DFT results

[PBEsol] tetragonal NbCoSi2 (space group P4/mmm): E_form = -0.38 eV/atom
[LDA] tetragonal YSiGeNbS8 (space group I-4m2), (001) plane strained biaxially by -1%: total energy per atom referenced to zero strain = 2.174 meV per atom, mean biaxial stress (tension positive) = -1.594 GPa
[rev-vdW-DF2] monoclinic MnNiP2S6 (space group C2), (001) plane strained biaxially by -2.4%: magnetic moment = 0.30 Bohr magnetons per atom
[PBEsol] tetragonal Ta3V3N4 (space group P4mm): E_form = -1.09 eV/atom